DFT results

Crystal	Symmetry	Case	Theory	Remark	Result
Ba3HfSn2O9	P-3m1	-	DFT (PBEsol)	-	formation energy per atom -2.7 eV atom⁻¹
MgY3Ir2RhZn2	Amm2	-	optB88-vdW	-	N(E) within ~0.2 eV of EF 0.519 states/eV per atom
AuNiSb	F-43m	(110) surface, 6.4 Å film	DFT-LDA	-	computed energy band gap 0.0 eV
Ag7Cu(1 1 0) surface	P4/mmm	thickness t = 10.1 Å	HSE06 hybrid DFT	doubtful: it includes the strain energy of another functional's geometry	surface energy γ 0.9 J/m2